First-principles data

(110)-oriented cubic boron arsenide surface (space group F-43m, #216), 21.9 Å film; HSE06@PBE; CBM depth below vacuum: 4.37 eV
orthorhombic RuOCl<sub>2</sub> (space group Immm, #71), 2D sheet, 1 layer; PBE+D3(BJ); ΔH<sub>f</sub>: -0.78 eV atom⁻¹